Calculations on an O atom (neighbours Ga at 1.86 Å (which has 4 O), Zn at 1.96 Å (4 O), In at 2.22 Å (6 O), In at 2.41 Å (6 O)) in a-InGaZnO (In:Ga:Zn = 5:1:3) (defect-free, melt-quenched sample 4, broadened by 1 eV, energy scale aligned to the experimental peak of ZnO) with r2SCAN with a full core hole (remark: such values missed their lab check; a learned potential made the glass) yield a leading-edge position of the O K-edge XAS at σ_abs = 0.25 Mb of 532.34 eV, an O K-edge XAS centroid (528–548 eV) of 538.37 eV, an E_peak (O K-edge XAS, peak 1 of 2) of 534.6 eV and an O K-edge XAS peak position (peak 2 of 2) of 537.9 eV.
Calculations on a full inhibitor layer of imidazole (bound by imidazole → C3H3N2* + H*, opening a bond of the surface) on amorphous Si3N4 with 4.3 NH2 and 4.3 NH per nm² (1.16 nm² cell, 1.7 molecules per nm²) with optB88-vdW//r2SCAN+rVV10 (remark: r2SCAN+rVV10 missed its lab check on layers' densities and losses; one more molecule would fit; one patch of a glass that a learned potential made; sensitive to the site; the slab has a lower form; this layer may not form) yield an average ΔE of reaction per molecule of -1.32 eV and a reaction energy for returning the most weakly bound molecule to the layer of -1.32 eV.
Calculations on pyridine adsorbed on hydroxylated monoclinic ZrO2(-111), with 4.5 bridging OH per nm² (1.33 nm² cell) with transition-state theory on ωB97M-V//r2SCAN+rVV10 (remark: not checked against measurements; includes a rearrangement of the surface) yield a molecular desorption activation energy from the local Arrhenius slope at 250 °C of 1.12 eV, a 150 °C rate constant for desorption as the intact molecule, as log10(k/s⁻¹) of 3.6, a 250 °C rate constant for desorption as the intact molecule, as log10(k/s⁻¹) of 6.2, a 350 °C rate constant for desorption as the intact molecule, as log10(k/s⁻¹) of 7.9 and a 450 °C rate constant for desorption as the intact molecule, as log10(k/s⁻¹) of 9.1.
Calculations on an In atom (bonded to 6 O; 4.00 Å from the defect) at an O vacancy holding two H (charge 0; as two H on metals; the missing O was bonded to 2 In and 2 Zn; nearest metals Zn at 1.9 Å, In at 2.2 Å, Zn at 2.5 Å, In at 2.5 Å and Zn at 3.0 Å) in a-InGaZnO (In:Ga:Zn = 3:1:1) with LAK on r2SCAN geometries (remark: such values missed their lab check, which had only other elements; a learned potential made the glass) yield a ¹¹⁵In quadrupolar coupling constant C_Q of 142 MHz.
Calculations on an F atom (in F5Mo; bonded to Mo, and to Ti of the surface; one of 2 alike) of reacted MoF6 (split into F5Mo (on O and Ti) and F (on Ti)) on pristine (101) facet of anatase TiO2 (adsorbed at an areal density of 0.86/nm²) with r2SCAN+rVV10 (remark: other products may be lower) yield an internuclear distance of the fluorine-molybdenum bond of 1.98 angstrom, a r(F_ads–Ti_surf) of 2.14 angstrom and a height along the surface normal, measured from the adsorbate-free slab's topmost heavy atom of 1.2 angstrom.
With HSE06 on r2SCAN geometries, we obtain for a Ga atom (bonded to 4 O; 2.62 Å from the defect) at interstitial H (charge +1; as a hydroxyl; nearest metals Ga at 2.4 Å, Ga at 2.6 Å, In at 2.7 Å, In at 2.8 Å and Ga at 2.9 Å) in melt-quenched amorphous InGaZnO4 (quench rate 270 K/ps) (remark: such values missed their lab check; a learned potential made the glass) a ⁷¹Ga C_Q of 22.4 MHz.
Calculations on the wet-etch step in which H3PO4 in water breaks the Si-O bond of the SiO2 cluster model Si(OH)F2-OSiH3 (associative attack at 1 molar etchant, with 3 more water molecules included explicitly) with PBE0-D3(BJ)/SMD//B3LYP-D4 (remark: this method missed its lab check; the change with temperature is unreliable) yield a log10(k_Eyring/s⁻¹) per bond at 80 °C with 1 mol/L etchant of 4.0 and a log10(k_Eyring/s⁻¹) per bond at 160 °C with 1 mol/L etchant of 3.7.
With r²SCAN, we obtain for N_O in amorphous In-Ga-Zn-O (In:Ga:Zn = 1:1:2) (original local environment of the O site: 1 Ga at 1.92 Å, 2 Zn at 1.94 and 2.03 Å, 1 In at 2.20 Å) (remark: a learned potential made the glass; not checked against measurements, and a related check on crystals missed; one site in one model) a (+/-) charge transition level above the VBM of 0.59 eV.
With B2GP-PLYP-D3(BJ)//ωB97X-D3(BJ), we obtain for Ru(CO)3⁻ formation from gaseous Ru(CO)4 by electron-induced dipolar dissociation with loss of CO⁺ (remark: not checked against measurements) a thermodynamic energy threshold E_thr at 0 K of 13.85 eV.
With r2SCAN-D4/SMD//B3LYP-D4 with no outer waters, we obtain for the aqueous conversion of [Cu(C2H8N2)2(H2O)2]²⁺ (octahedral, doublet, ligand bound by 4 amine N) to [Cu(C2H8N2)2]²⁺ (square planar, doublet, ligand bound by 4 amine N) (balanced by liquid water; ligand, in any protonation state: ethylenediamine) (remark: not checked against measurements) a standard Gibbs free energy change at 25 °C of 3.3 kJ mol⁻¹.
Calculations on Al_C at the (4,4) quadruple Shockley stacking fault (4SSF) on (0001) in SiC [P63mc, #186] (4H polytype, Zhdanov notation read towards the Si face, charge state -1) with r2SCAN (VASP) (remark: not checked against measurements; uncertain by about 0.01 eV from the potential step across the fault) yield an energy change on moving the guest from a bulk cubic site on its lower-energy side of the polar fault to the site nearest the fault plane (negative if bound) of 0.125 eV and an energy change on moving the guest from a bulk cubic site on its lower-energy side of the polar fault to the lowest-energy site near the fault (negative if bound) of 0.083 eV.
Calculations on a Bi-on-Pb substitution (BiPb) in Pb2ZrTiO6 [R3m, #160] (lattice site of multiplicity 3 and Wyckoff letter a, bonded to 9 O, bond lengths averaging 2.77 Å) with r2SCAN with HSE06 band edges + a polaron self-interaction correction (remark: a lower state may be missing; a charge may not be stable; this method missed its lab check on levels) yield a ZPL energy for hole capture by the 0 charge state of 3.31 eV, a Franck–Condon relaxation energy on hole trapping by the 0 charge state of 0.76 eV, a mean phonon energy E_ph for capture of a hole by the 0 charge state of 77 meV, a crossing-point barrier for nonradiative multiphonon hole capture by the center in charge state 0 of 2.15 eV and an emission bandwidth at room temperature for hole capture by a center of charge 0 of 0.60 eV.
With DD-RSH-CAM, we obtain for a Cr-on-Ta substitution (CrTa) in anosovite-type Ta3N5 (8f position, CN = 6 (N), average neighbour distance 2.09 Å) a nearest-neighbour Cr–N distance, charge state -2 of 2.03 angstrom and an off-centre displacement of the Cr atom at charge -2 of 0.08 angstrom.
With r2SCAN+rVV10, we obtain for zinc blende Al0.67Sc0.33N with O on 12.5% of the anion sites and compensating vacancies on 4.17% of the cation sites (stress-free, Al30Sc16N42O6 SQS supercell, one configuration) a Bader charge of Sc (average) of 1.89 e, a Bader charge of Al (average) of 2.49 e, a Bader charge of N (average) of -2.27 e and a Bader charge of O (average) of -1.62 e.
Calculations on one Na interstitial in organosilicate glass (SiCOH) with one CH3 per Si (electron chemical potential at midgap) with DD-PBE0 on r2SCAN geometries (remark: not checked against measurements; the glass is a bond-switching model) yield a most stable charge state of 1 e.
Calculations on w-AlN:Sc with Sc at 29.2% of cation sites (cell relaxed to zero stress, single Al34Sc14N48 SQS, all units switched together via the layered hexagonal phase) with PBEsol (remark: the same calculation in r2SCAN+rVV10 missed its lab check; real films switch at far lower fields) yield an intrinsic switching field from the maximum slope of the energy path, forward of 11.5 MV/cm and an intrinsic E_c from the steepest slope of the path (backward) of 11.4 MV/cm.
With transition-state theory on CCSD(T)//PBE0-D3(BJ), we obtain for the gas-phase reaction MoF5 + SiH4 → MoHF4 + SiH3F (remark: not checked against measurements) a log10 of the pseudo-first-order rate coefficient (s⁻¹) at 200 °C under 100 Pa of the co-reactant of -2.6, a log10 of the pseudo-first-order rate coefficient (s⁻¹) at 300 °C under 100 Pa of the co-reactant of -1.7 and a log10 of the pseudo-first-order rate coefficient (s⁻¹) at 400 °C under 100 Pa of the co-reactant of -1.1.
With ωB97X-D3(BJ), we obtain for gaseous Ni(PF3)4⁻ (doublet, anion of: tetrakis(trifluorophosphine)nickel) a vibrational zero-point energy of 1.082 eV.
Calculations on an isolated pair of neutral As and Tc atoms (lowest electronic state found, head-on collision, by centre-of-mass energy) with scalar-relativistic CCSD(T) (remark: not checked against measurements) yield a r_min at 1 eV of 1.788 angstrom, a r_min at 3 eV of 1.712 angstrom, a r_min at 10 eV of 1.564 angstrom, a r_min at 30 eV of 1.365 angstrom, a r_min at 300 eV of 0.862 angstrom and a r_min at 1000 eV of 0.623 angstrom.
Calculations on the inward F diffusion step at the Al3Sc(111) surface terminated by Al and Sc (F coverage 1.1 atoms/nm², from the most stable surface site to the most stable subsurface site up to 2.15 Å deep) with r2SCAN+rVV10 + harmonic transition-state theory on rescaled rev-vdW-DF2 geometries and vibrations (remark: not checked against measurements) yield a decimal logarithm of the rate constant k in reciprocal seconds at 200 °C of -10.2, a decimal logarithm of the rate constant k in reciprocal seconds at 300 °C of -6.2 and a decimal logarithm of the rate constant k in reciprocal seconds at 400 °C of -3.4.
Calculations on a Ta atom (in C8H24N4Ta; bonded to 4 N, and to O of the surface) of the adsorbed product of the step O-H* + Ta(NMe2)5 → O-Ta(NMe2)4* + HNMe2 on α-cristobalite SiO2(101) with 4.9 single silanols per nm² (coverage 0.61 per nm²) with r2SCAN ΔSCF on r2SCAN+rVV10 geometries (remark: not checked against measurements; the product may have lower forms; less sure for a transition metal in a compound) yield a core-level Ta 4f7/2 binding-energy shift (relative to Ta bonded to 5 N in gaseous Ta(NMe2)5) of 0.91 eV, an initial-state part of the Ta 4f7/2 shift (relative to Ta bonded to 5 N in gaseous Ta(NMe2)5) of 1.33 eV and a final-state (screening) part of the Ta 4f7/2 shift (relative to Ta bonded to 5 N in gaseous Ta(NMe2)5) of -0.42 eV.
Calculations on the gas-phase dissociative ionization e⁻ + Hf(MeCp) → Hf⁺ + MeCp + 2 e⁻ with B2GP-PLYP-D3(BJ)//ωB97X-D3(BJ) (remark: not checked against measurements; spin-contaminated; an atom's spin-orbit lowering may be too small) yield a thermodynamic energy threshold E_thr at 0 K of 10.77 eV.
Calculations on the gas-phase dissociative electron attachment e⁻ + Ru(allyl)Br → RuBr⁻ + allyl with PBE0-D3(BJ)//ωB97X-D3(BJ) (remark: not checked against measurements) yield a thermodynamic energy threshold E_thr at 0 K of 1.69 eV.
Calculations on the reaction Ru(CO)3(tmm·H)* + H2 → Ru(CO)2(tmm·H)(H2)* + CO on amorphous Ta2O5 substrate (OH density 4.7/nm²) after the Ru(tmm)(CO)3 precursor chemisorbs on O-H* without ligand loss to give O-Ru(CO)3(tmm·H)* (1.27 nm² surface unit cell, gas-phase pressure of 10 Pa) with transition-state theory on ωB97M-V//r2SCAN+rVV10 (remark: not checked against measurements; a lower path may exist; one patch of a glass that a learned potential made; the slab has a lower form; with estimated vibrations) yield a log10[k(250 °C)/s⁻¹] for the adsorbed precursor state reacting of -2.0.
With HSE06//r2SCAN+rVV10, we obtain for the removal of one surface atom as H2O(g) on surface formed by adsorbing 4.4 HF per nm² on hydroxylated MgO(111) with 13.1 bridging OH groups per nm² (surface unit cell of 0.92 nm²) (remark: not checked against measurements; a rebuilt layer, which a real surface needn't reach; an upper bound) a lowest-energy removal cost among the sites examined, any ligands taken off the surface of 0.67 eV.
Calculations on the elementary step *Al(N(CH3)2) → *Al + *N(CH3)2 over Mo(110) with rev-vdW-DF2 (remark: this method missed its lab check) yield an intrinsic activation energy of the surface step, from the adsorbed reactant of 0.55 eV.
With r²SCAN, we obtain for interstitial fluorine at the commensurate Ru(0001)/NiAl(110) interface (most favourable solute site, one atom per 0.93 nm² of interface, 8:15 surface-cell matching, twisted by 30°, Ru lattice strained -0.2% and -2.2%) (remark: an idealized interface, with no sites tried inside the Ru) a distance between the fluorine solute and its closest aluminum neighbor of 1.83 angstrom, a distance between the fluorine solute and its closest nickel neighbor of 1.99 angstrom, a Bader charge of the fluorine solute of -1.00 e and a V_Vor(F solute) of 10.0 Å3.
With PBEsol with a finer k-mesh on r2SCAN+rVV10 geometries, we obtain for a wurtzite Al0.67Sc0.33N(0001) capacitor with short-circuited Pt(111) electrodes (8 cation planes thick, ordered alloy with zigzag chains of the rarer cation, fcc Pt strained to fit the film, abrupt single-domain model, with 1/3 N removed and 1/3 O added for each outermost cation at its top interface) (remark: not checked against measurements) a [E(P↑) − E(P↓)]/A of 0.00 J m-2.
With r2SCAN ΔSCF on HSE06 geometries, we obtain for an O atom (bonded to 1 B at 1.37 Å and 1 Si at 1.68 Å with an angle of 150°; bonded to the added B; 0.7 Å into the amorphous Si4O5N2 from the interface) at a Si dangling bond (backed by two N and one O) with B in place of the Si (charge 0; 1.6 Å into the amorphous Si4O5N2 from the interface) in a stack of Si(001)–Si4O5N2 interface (remark: atoms' shifts narrowly missed their lab check; one small model of the interface) an oxygen 1s binding energy minus its average over the interior of the amorphous Si4O5N2 lacking the defect of -0.57 eV.
Calculations on the gas-phase reaction ZnH(NHtBu) → ZnH(NH2) + Me2C=CH2 with r2SCAN-D4//PBE0-D3(BJ) (remark: not checked against measurements) yield an enthalpy of activation, ΔH‡, at T = 298 K for one step of 258.6 kJ mol⁻¹.
Calculations on wz-Al0.75Sc0.25N:Zn,Zr with 8.33% Zn and 8.33% Zr as percentages of all cation sites (stress-free, Al28Sc12Zr4Zn4N48 SQS supercell, one configuration) with HSE06 yield a static k value perpendicular to the c-axis at fixed strain of 9.83 and a static relative permittivity ε_r along c at constant strain of 14.21.
Calculations on the reaction Si-O + HF → Si-F + H-O of one molecule with one Si-O bond in amorphous SiO2 with one OH group per six Si atoms (Si36O75H6 model) (pre-reaction complex at a representative 1.61 Å Si–O bond, attacked Si coordinated by 4 O, leaving O by 2 Si at 156° to that bond) with r2SCAN+rVV10 (remark: the glass is a bond-switching model) yield a d(Si–O) between the attacked and leaving atoms of 1.64 angstrom, a distance between the attacked Si and the F of the molecule of 3.04 angstrom, an interatomic distance between the reacting molecule's F and the migrating H of 0.95 angstrom and an O(leaving)–H(transferred) distance of 1.68 angstrom.